Crystal, Space group, Method, Result
BiAuYb, P63mc, DFT (r2SCAN), root-mean-square Fermi velocity 0.32 ×10⁶ m/s; DOS at E_F summed over both spin channels 0.29 per eV per atom; λ 0.27; transport electron-phonon coupling constant 0.27; energy below which phonons contribute 50% of the transport coupling constant λ_tr 5.1 meV; median phonon energy weighted by contribution to the resistivity at 77 K 4.8 meV
tetradymite-type Hf2PTe2, -, PBEsol with spin–orbit coupling, root-mean-square Fermi velocity 0.60 ×10⁶ m/s; ω_log 13 meV; ħω̄_2 20 meV; λ⟨(ħω)²⟩ 140 meV²; phonon energy at which the cumulative electron-phonon coupling λ(ω) reaches half its total 11 meV; energy of the highest-frequency phonon mode 45 meV
IrBaGe3, I4mm, DFT (r2SCAN), root-mean-square Fermi velocity 0.62 ×10⁶ m/s; ω_log 14 meV; ħω̄_2 16 meV; λ⟨(ħω)²⟩ 99 meV²; phonon energy at which the cumulative electron-phonon coupling λ(ω) reaches half its total 14 meV; energy of the highest-frequency phonon mode 28 meV
PdLaGe2, Cmcm, DFT (r2SCAN), root-mean-square Fermi velocity 0.68 ×10⁶ m/s; ω_log 12 meV; ħω̄_2 13 meV; λ⟨(ħω)²⟩ 88 meV²; phonon energy at which the cumulative electron-phonon coupling λ(ω) reaches half its total 11 meV; energy of the highest-frequency phonon mode 29 meV
Hf4C3N, Pm-3m, PBEsol with spin–orbit coupling, root-mean-square Fermi velocity 0.78 ×10⁶ m/s; ω_log 37 meV; ħω̄_2 52 meV; λ⟨(ħω)²⟩ 890 meV²; phonon energy at which the cumulative electron-phonon coupling λ(ω) reaches half its total 60 meV; energy of the highest-frequency phonon mode 88 meV
AuCd-type PtMo, -, DFT (r2SCAN), root-mean-square Fermi velocity 0.49 ×10⁶ m/s; ω_log 19 meV; ħω̄_2 21 meV; λ⟨(ħω)²⟩ 180 meV²; phonon energy at which the cumulative electron-phonon coupling λ(ω) reaches half its total 20 meV; energy of the highest-frequency phonon mode 31 meV
PtPdBaSb2, I4/mmm, DFT (r2SCAN), root-mean-square Fermi velocity 0.61 ×10⁶ m/s; ω_log 9.9 meV; ħω̄_2 12 meV; λ⟨(ħω)²⟩ 65 meV²; phonon energy at which the cumulative electron-phonon coupling λ(ω) reaches half its total 9.6 meV; energy of the highest-frequency phonon mode 24 meV
TlMg2, P-62m, DFT (r2SCAN), root-mean-square Fermi velocity 0.84 ×10⁶ m/s; ω_log 8.5 meV; ħω̄_2 14 meV; λ⟨(ħω)²⟩ 100 meV²; phonon energy at which the cumulative electron-phonon coupling λ(ω) reaches half its total 7.0 meV; energy of the highest-frequency phonon mode 30 meV
NiHoSi2, Cmcm, DFT (r2SCAN), root-mean-square Fermi velocity 0.65 ×10⁶ m/s; ω_log 20 meV; ħω̄_2 26 meV; λ⟨(ħω)²⟩ 270 meV²; phonon energy at which the cumulative electron-phonon coupling λ(ω) reaches half its total 20 meV; energy of the highest-frequency phonon mode 54 meV
B2 WTa, -, PBEsol with spin–orbit coupling, root-mean-square Fermi velocity 0.69 ×10⁶ m/s; ω_log 15 meV; ħω̄_2 17 meV; λ⟨(ħω)²⟩ 120 meV²; phonon energy at which the cumulative electron-phonon coupling λ(ω) reaches half its total 17 meV; energy of the highest-frequency phonon mode 25 meV
MnP-type PdSi, Pnma, DFT (r2SCAN), root-mean-square Fermi velocity 0.82 ×10⁶ m/s; ω_log 17 meV; ħω̄_2 22 meV; λ⟨(ħω)²⟩ 180 meV²; phonon energy at which the cumulative electron-phonon coupling λ(ω) reaches half its total 16 meV; energy of the highest-frequency phonon mode 48 meV
Zr2NiP, P21/m, DFT (r2SCAN), root-mean-square Fermi velocity 0.33 ×10⁶ m/s; ω_log 20 meV; ħω̄_2 22 meV; λ⟨(ħω)²⟩ 170 meV²; phonon energy at which the cumulative electron-phonon coupling λ(ω) reaches half its total 19 meV; energy of the highest-frequency phonon mode 45 meV